compound  case  functional  remark  average change in gallium 2p binding energy from its perfect-crystal value for 3 atoms 2.4 Å from the defect center (initial-state approximation) [eV]  initial-state Ga 2p core-level binding energy shift relative to the pristine crystal for an atom 2.5 Å from the defect center [eV]  average change in phosphorus 2p binding energy from its perfect-crystal value for 12 atoms 3.9 Å from the defect center (initial-state approximation) [eV]
zinc blende GaP  substitutional S on the P site, in the q = +1 charge state  r2SCAN meta-GGA  such values missed their lab check, which had only other elements; one k-point can split like atoms by about 0.3 eV  0.78  0.78  0.33